Simulation summary

| formula | space group | system | theory | substitution energy [eV] |
|---|---|---|---|---|
| orthorhombic ZrGe3O8 | #71 | Hf at the Ge position (site 2 of 2), substituted fraction x = 1/6 | PBEsol | -5.3 |